Computed values

When CuIn2AlO5 (space group P3m1) is calculated with r2SCAN+rVV10, the near-Fermi-level density of states (DOS, window half-width ≈ 0.2 eV) is 0.267 states/eV per atom.
We ran r2SCAN on Be2Mg3Se4Te (space group No. 160) and found that its electron effective mass m* is 0.22 m₀.